## low-density amorphous InGaZnO$_{4}$ (5.53 g/cm³), H atom (neighbours In at 1.78 Å (which has 3 O); nearest O at 2.73 and 2.77 Å) at an O vacancy holding one H (charge 0; as H on metal; the missing O was bonded to 4 In; nearest metals In at 2.1 Å, In at 2.2 Å, In at 2.6 Å, In at 2.7 Å and Ga at 3.6 Å)
LAK on r²SCAN geometries results
remark: a learned potential made the glass; this form is never the stable one in HSE06
s-like net spin within the atom's PAW radius: 0.016 electrons